First-principles data

Crystal  Symmetry  System  Method  Energy of a vacancy of O with the RPA's correction [eV]
CdGeTeO6  P312  neutral O vacancy  r2SCAN with the RPA's correction  3.17
CaPb2MgO6  R3  neutral O vacancy  r2SCAN with the RPA's correction  2.73
Ba2PbZrO6 (barium lead zirconium oxide)  R-3, rhombohedral  neutral oxygen vacancy defect  r2SCAN with the RPA's correction  3.62
NaLuO2 (sodium lutetium oxide)  R-3m, rhombohedral  neutral oxygen vacancy defect  r2SCAN with the RPA's correction  7.02
HfAs2O7 (hafnium pyroarsenate)  C2, monoclinic  neutral oxygen vacancy defect  r2SCAN with the RPA's correction  2.76
W3Sc2Li2TeO16  P2, monoclinic  neutral oxygen vacancy defect  r2SCAN with the RPA's correction  2.36